Computed values

- V3O2F6 (space group P-1): r2SCAN+U saturation magnetic polarisation Js 0.46 T
- USCl3 (space group Imma): r2SCAN+rVV10 energy above the hull (EAH) 143 meV per atom, crystal binding energy relative to isolated atoms 4.40 eV/atom, D_calc 4.39 g cm⁻³, formation energy with SOC -1.814 eV/atom